Calculated properties

| Formula | Space group | Method | Remark | Result |
|---|---|---|---|---|
| TaTi5Co2 | P-4m2 | DFT-PBEsol | - | density 7.700 g/cm³; avg. NN distance rNN 2.504 angstrom; unit-cell edge length a 4.841 angstrom; c 4.952 angstrom; avg. NN distance at the Co site (12 neighbors) 2.727 angstrom |
| Ag2CdSnSTe3 | Cc | MS-B86bl | doubtful: it includes the strain energy of another functional's geometry | formation enthalpy -0.21 eV/atom |